With HSE06, we obtain for Si hopping along Si⁰-Si²⁺-O at a Si(110)/SiO2 interface, model D (entry 5: Si-Si 2.35 Å, Si-O-Si 123°) at -0.1% strain a formation energy with respect to the atom in crystalline silicon of 2.59 eV, an energy change ΔE of the diffusion jump of 0.390 eV and an E_mig of 1.81 eV.